First-principles data

wurtzite gallium nitride (space group P63mc, #186), Cd_Ga-Si_Ga complex, charge +1, spin 1/2, about C1 symmetry, nucleus: Ga with 4 N at 1.93 to 1.97 Å, 5.16 Å from the atom with the most spin by DFT-HSE06 (remark: the isotropic part lacks core polarization) -> Fermi contact term for ⁶⁹Ga -18.1 MHz, anisotropic part (A∥ − a_iso)/2 of the ⁶⁹Ga hyperfine interaction 2.49 MHz
monoclinic gallium oxide, Be_Ga-Li_i complex, charge +1, spin 1/2, on the Ga site with 4 O at a mean 1.84 Å, about Cs symmetry, nucleus: Ga with 6 O at 1.91 to 2.08 Å, 2.08 Å from the atom with the most spin, mean of 2 alike by DD-PBE0 on HSE06 geometries (remark: the isotropic part lacks core polarization) -> Fermi contact term for ⁶⁹Ga -52.3 MHz, anisotropic part (A∥ − a_iso)/2 of the ⁶⁹Ga hyperfine interaction 0.47 MHz
β-silicon carbide, Ga_Si center, 3C polytype, charge 0, spin 1/2, about C3v symmetry, nucleus: Ga with 4 C at 1.98 to 2.11 Å, part of the defect, 2.11 Å from the atom with the most spin by PBEsol on HSE06 geometries (remark: the isotropic part lacks core polarization) -> Fermi contact term for ⁶⁹Ga -41.9 MHz, anisotropic part (A∥ − a_iso)/2 of the ⁶⁹Ga hyperfine interaction 17.8 MHz
zinc-blende gallium arsenide (space group F-43m, #216), N_As-Si_Ga complex, charge 0, spin 1/2, about Cs symmetry, nucleus: Ga with 4 As at 2.44 to 2.51 Å, 4.3 Å from the atom with the most spin, mean of 2 alike by r2SCAN on HSE06 geometries (remark: this charge is never the stable one; probably depends on the cell's size; rough, as it's sensitive to the k-mesh; the isotropic part lacks core polarization; in a test radical the isotropic part was over 25% off the all-electron value) -> Fermi contact term for ⁶⁹Ga 219 MHz, anisotropic part (A∥ − a_iso)/2 of the ⁶⁹Ga hyperfine interaction 4.73 MHz